Calculated properties

GGA-PBEsol predicts that rock-salt LuS (Fm-3m) has a density of states within about 0.2 eV of the Fermi level of 0.407 states/eV per atom and a mean Fermi velocity of 9.477 10⁵ m/s.

GGA-PBEsol predicts that a sheet of GeSc2Se2Te2 (remark: doubtful) has a work function of 5.45 eV.

GGA-PBE gives CsRbZrBr3I3 (C2, no. 5) a formation energy of -1.76 eV/atom.

AM05 gives Cs2MoCl3Br3 (R3m, no. 160) (remark: doubtful: it includes the strain energy of another functional's geometry) a formation energy of -1.50 eV/atom.

r2SCAN meta-GGA predicts that BaHgPb (C2/m) (+3% biaxial strain in the (001) plane) has a theoretical band gap of 0.00 eV.

GLLB-SC gives In3GaP4 (Amm2, no. 38) ((001) in-plane biaxial strain of -1.5%) a hole mass (harmonic mean over directions) of 0.210 m_e.

PBE+D3(BJ) gives MoReS3Se (P3m1) a formation energy of -0.63 eV/atom.

rev-vdW-DF2 predicts that WTiS2Se2 (P3m1, no. 156) has a volume of 19.7 Å³/atom.